Calculated properties

DFT-HSE06 gives an O vacancy near the interface of nitrided SiO2 on the polar faces of 4H-SiC (4.3 Å into the amorphous SiO2 from interface 2, the C face, (000-1), of 4H-SiC against nitrided SiO2, at a site bonded to 2 Si) (remark: one site in one model; one charge is only metastable; this method missed its lab check) a (+1/0) charge transition level above the VBM of 4H-SiC of -0.58 eV, a +1/0 charge-transition level with respect to the 4H-SiC CBM, positive below it of 3.71 eV, a Fermi level above the amorphous SiO2 VBM at which charge states +1 and 0 have equal formation energy of 1.73 eV and an energy from the +1/0 transition level up to the amorphous SiO2 CBM of 5.74 eV.